First-principles data

According to r²SCAN, Ag2CdSnS3Se (Cm) has a hole eff. mass (directional harmonic avg.) of 0.279 mₑ. At the GGA-PBEsol level, ordered Sr$_2$Sb$_{0.75}$As$_{0.25}$ (Amm2, No. 38) shows a Voigt–Reuss–Hill shear modulus of 21.26 GPa, a Young's modulus (Voigt–Reuss–Hill average) of 51.77 GPa, a maximum zone-centre vibrational frequency of the computational cell of 157.3 cm-1, an E$_{mix}$ (ref. Sr$_2$Sb and Sr$_2$As, both I4/mmm) of 7.346 meV per atom, a Poisson's ratio from the Hill-averaged bulk and shear moduli of 0.217 and an aggregate compressional wave velocity V$_P$ of 3.613 km s⁻¹. At the SG4 level, Al$_2$Co$_4$Nb$_3$Ni$_2$Ti (Cm, No. 8) shows an average DOS within approximately ±0.4 eV of the Fermi level of 0.876 states/eV per atom. At the PBEsol+DMFT level, InIr$_2$Ti (I4/mmm, No. 139) shows a maximum long-time d-shell magnetic moment in the paramagnetic phase of 0.060 μ_B, a largest instantaneous d-shell magnetic moment of 1.512 μ_B and a quasiparticle mass enhancement of 1.053. According to GGA-PBEsol, LuO$_4$W (P2/c, No. 13) has an average DOS within approximately ±0.4 eV of the Fermi level of 0.428 states/eV per atom. At the SevenNet-0 (machine-learned potential) level, CsLiPdF6 (P312) shows a bulk modulus B$_0$ of 24 GPa. According to HSE, Al$_2$NP (P3m1, No. 156) (-1% biaxial strain parallel to (0001)) has a calculated smallest direct gap of 0.532 eV. At the GGA-PBEsol level, Ge$_2$LaSc (Amm2, No. 38) shows a resistivity ρ at 300 K of 61.7 μΩ cm.